Simulation summary

Formula, Symmetry, Case, Theory, Remark, Formation energy [eV]
orthorhombic sodium iron selenide (Na2FeSe2), Ibam, "neutral Se-site vacancy (V_Se), relative to the pure elements, supercell of 30 atoms", PET-OMat-S (machine-learned potential), not the ground state, 2.81
Mg3Hf2, R-3m, "neutral Mg interstitial, 35-atom cell, Mg-rich", DFT-PBEsol, -, 2.51
tetragonal intermetallic Ir2RhCo4Ni, P4/mmm, "neutral antisite Rh on the Ir sublattice (Rh_Ir) (next to 8 Co and 4 Ni), relative to the pure elements, supercell of 32 atoms", MACE-MPA-0 (machine-learned potential), -, 0.06
hexagonal calcium indium germanide (CaInGe), P63/mmc, "neutral antisite Ca on the In sublattice (Ca_In), relative to the pure elements, supercell of 36 atoms", DFT-HSE06, doubtful: it includes the strain energy of another functional's geometry, 0.34
cubic intermetallic La2RuPd, Fm-3m, "neutral Ru-site vacancy (V_Ru), relative to the pure elements, supercell of 32 atoms", DFT-r2SCAN, -, -0.10
orthorhombic gold copper germanide (Au14CuGe), Amm2, "neutral Au-site vacancy (V_Au) (site 1 of 7), relative to the pure elements, supercell of 32 atoms", DFT-HSE06, doubtful: it includes the strain energy of another functional's geometry, 0.60
monoclinic ordered Hg0.375Zn0.625S, Pm, "neutral antisite Hg on the Zn sublattice (Hg_Zn) (site 2 of 5), relative to the pure elements, supercell of 32 atoms", DFT-PBEsol, -, 1.24
Ca2Zn3GaGe4, P-4m2, "neutral Zn vacancy (5-fold site), 30-atom cell, from the pure elements", DFT-HSE06, doubtful: it includes the strain energy of another functional's geometry, 0.30